First-principles data

Q: What does r²SCAN + T-matrix and Boltzmann transport give for Ca on Si's site in 3C-SiC (space group F-43m) (charge +1, 3 unpaired electrons, no free-carrier scattering) (remark: this method missed its lab check on dopants that give free carriers; the defect's scattering is probably a little low; leaves out scattering by the defect's spin or reorientation; may not be converged in the phonon mesh)?
A: The κ_lat(300 K) at a defect concentration of 1×10¹⁷ cm⁻³ is 502 W/mK, the lattice thermal conductivity at 300 K for a defect concentration of 1 × 10¹⁸ cm⁻³ is 478 W/mK, the κL at 300 K with 1 × 10¹⁹ defects/cm³ is 367 W/mK and the κ_latt(300 K) at a defect concentration of 1×10²⁰ cm⁻³ is 161 W/mK.